Al4C6HfZr2 (space group R-3m), (10-11) surface, 8.6 Å film
functional: r²SCAN
density of states within about 0.2 eV of the Fermi energy: 0.277 states/eV per atom

S3SeZn4 (space group Cm)
functional: r²SCAN
a: 26.12 angstrom
cell length b: 3.857 angstrom
lattice parameter c: 6.681 angstrom

F6Fr2LuRb (space group Fm-3m), (110) surface, 10.2 Å film
functional: HISS
computed minimum vertical band gap: 7.710 eV

Cl4OOsTl (space group C2/m), nanosheet, 2 layers
functional: LDA
remark: doubtful
cleavage energy E_cl: 0.32 J m-2

Ge2Nb (space group P3212), substitutional Zr impurity at the Nb site, 1 in 9
functional: r²SCAN
density of states within about 0.4 eV of the Fermi energy: 0.317 states/eV per atom

CoHfSi2 (space group Cmcm)
functional: r²SCAN
a: 3.744 angstrom
cell length b: 15.62 angstrom
lattice parameter c: 3.889 angstrom
density: 8.578 g cm⁻³
average nearest-neighbor distance: 2.336 angstrom
shortest interatomic distance: 2.124 angstrom

MoTiV2 (space group Fm-3m)
functional: HSE06
density of states within about 0.2 eV of the Fermi energy: 1.407 states/eV per atom
Fermi-surface average of v_F: 4.386 10⁵ m/s

RhZn7 (space group Fm-3m), neutral C interstitial, 32-atom cell
functional: optB86b-vdW
density of states within about 0.4 eV of the Fermi energy: 0.304 states/eV per atom

Ru5ScV4 (space group P4/mmm), (110) surface, 8.5 Å film
functional: PBEsol
work function: 4.56 eV

AlAs6Ga7P2 (space group R3m), substitutional Ge impurity at the Ga site (site 6 of 7), 1 in 21
functional: PBEsol
remark: doubtful: it relaxed to a cell whose proportions differ from the given one's by over 8%
total magnetization of the cell: 0.226 μ_B
maximum local spin moment: 0.032 μ_B

Ca2MgO6W (space group P21/c), (010) surface, 11.1 Å film
functional: AM05
remark: doubtful: it includes the strain energy of another functional's geometry
surface energy: 1.44 J m-2

IO6PtRb (space group P312)
functional: PBEsol
single-crystal elastic constant C33: 51.06 GPa
single-crystal elastic constant C44: 13.48 GPa
Poisson's ratio from the Hill-averaged bulk and shear moduli: 0.305
polycrystalline longitudinal sound velocity: 4.001 km s⁻¹
transverse sound velocity v_t of the polycrystalline aggregate: 2.121 km s⁻¹
elastic Debye temperature θ_D: 277.0 K